Calculations on TiGe [No. 194] with r²SCAN yield a mean atomic volume of 21.4 Å^3/atom.